First-principles data

LaTiSb2 in P4/nmm
functional: hybrid DFT (HSE06)
DOS near EF (about ±0.2 eV): 0.512 states/eV per atom

In3Au4Sb3Bi2 in #8, neutral Sb_In (site 1 of 3), 36-atom cell, from the pure elements
functional: DFT (r2SCAN)
remark: doubtful: it includes the strain energy of another functional's geometry
formation energy: 0.94 eV